Compound	Symmetry	System	Theory	Remark	Result
rhombohedral ordered Mg0.5Hg0.5S	R3m, no. 160	conduction-band electrons	HSE06 + spin-orbit coupling	-	Seebeck coefficient α for a doping density of 1e+18/cm³ at 900 K -412 uV/K; Seebeck coefficient α for a doping density of 1e+19/cm³ at 900 K -222 uV/K; Seebeck coefficient α for a doping density of 1e+20/cm³ at 900 K -80 uV/K
orthorhombic BaCaMgSbAs	Cmc2_1, no. 36	-	r2SCAN+rVV10	-	phonon contribution to the Helmholtz free energy (T = 50 K) 25 meV atom⁻¹; phonon contribution to the Helmholtz free energy (T = 100 K) 20 meV atom⁻¹; phonon contribution to the Helmholtz free energy (T = 200 K) -3 meV atom⁻¹; phonon contribution to the Helmholtz free energy (T = 298 K) -38 meV atom⁻¹; phonon contribution to the Helmholtz free energy (T = 600 K) -187 meV atom⁻¹; phonon contribution to the Helmholtz free energy (T = 1000 K) -445 meV atom⁻¹
orthorhombic InSbS3	Pnma, no. 62	free holes	r2SCAN + spin-orbit coupling	-	Seebeck coefficient α for a doping density of 1e+18/cm³ at 300 K 688 uV/K; Seebeck coefficient α for a doping density of 1e+19/cm³ at 300 K 490 uV/K; Seebeck coefficient α for a doping density of 1e+20/cm³ at 300 K 295 uV/K; Seebeck coefficient α for a doping density of 1e+21/cm³ at 300 K 118 uV/K
tetragonal sodium lithium sulfide (NaLiS)	P4/nmm, no. 129	at 300 K	DFT (r2SCAN)	-	lattice thermal conductivity (k_L) 4.3 W/(m·K); monoisotopic lattice thermal conductivity 4.4 W/(m·K); lattice thermal conductivity κ_L for 100 nm grains 3.5 W/(m·K); phonon thermal diffusivity D_ph 2.0 mm²/s; constant-volume volumetric heat capacity ρc_v 2.10 MJ/(m³ K); anharmonic linewidth/frequency (heat-capacity-weighted, %) 2.7
layered antiperovskite Na4OI2	-	free holes	r2SCAN + spin-orbit coupling	The holes are so heavy that they may hop rather than move in bands, which the calculation assumes	peak relaxation-time-normalized power factor at 300 K 10 ×10¹⁰ W/(m K² s); peak relaxation-time-normalized power factor at 600 K 17 ×10¹⁰ W/(m K² s); peak relaxation-time-normalized power factor at 900 K 16 ×10¹⁰ W/(m K² s)
cubic potassium sodium aluminum fluoride (K2NaAlF6)	Fm-3m, no. 225	at 300 K	DFT (r2SCAN)	-	lattice thermal conductivity (k_L) 2.0 W/(m·K); monoisotopic lattice thermal conductivity 2.0 W/(m·K); lattice thermal conductivity κ_L for 100 nm grains 1.7 W/(m·K); phonon thermal diffusivity D_ph 0.74 mm²/s; constant-volume volumetric heat capacity ρc_v 2.65 MJ/(m³ K); anharmonic linewidth/frequency (heat-capacity-weighted, %) 6.4
monoclinic rubidium antimonide (RbSb2)	C2/m, no. 12	-	r2SCAN + spin-orbit coupling	The undoped crystal's own electrons and holes change the coefficient by 10 μV/K or more up to 10¹⁸ per cm³ at 600 K and up to 10¹⁹ at 900 K, and the second set's often at heavier doping and lower temperature too. Those values, of which some even have their sign reversed, hang on the gap, and on giving electrons and holes the same relaxation time. r2SCAN usually makes a gap too narrow. HSE06 gives these bands a gap of 0.83 eV	undoped conductivity-to-relaxation-time ratio in the third most conductive principal direction at 300 K 6.2e-06 ×10¹⁸ per Ω m s; undoped conductivity-to-relaxation-time ratio in the third most conductive principal direction at 600 K 0.0078 ×10¹⁸ per Ω m s; undoped conductivity-to-relaxation-time ratio in the third most conductive principal direction at 900 K 0.10 ×10¹⁸ per Ω m s
triclinic strontium chromium oxide (Sr2Cr3O8)	P-1, no. 2	-	r2SCAN+U	-	rms displacement of Sr along the a axis at 298 K 0.084 Å; rms displacement of Sr along the b axis at 298 K 0.085 Å; root mean square atomic displacement (Sr, ∥ c, 298 K) 0.082 Å; rms displacement of Cr along the a axis at 298 K 0.064 Å; rms displacement of Cr along the b axis at 298 K 0.071 Å; root mean square atomic displacement (Cr, ∥ c, 298 K) 0.072 Å